Simulation summary

A Zn atom (with a share of the trapped electrons; neighbours O at 2.02, 2.04 and 2.13 Å; nearest metal In at 2.61 Å; 1.7 Å from the defect) at an O vacancy holding one H (charge -1; as H on metal; the missing O was bonded to 3 In and 1 Zn; nearest metals Zn at 1.7 Å, In at 2.0 Å, In at 2.3 Å, In at 2.3 Å and Zn at 3.0 Å) in amorphous-phase InGaZnO4 was studied in HSE06 on r2SCAN geometries (remark: such values missed their lab check; a learned potential made the glass; it may ionize in a larger cell; metals trap two of the electrons, and in HSE06 such forms are almost never as stable as charge +1; the sign means little, as η is near 1), where its ⁶⁷Zn quadrupolar coupling constant C_Q equals -19.9 MHz and its EFG asymmetry parameter η equals 0.93.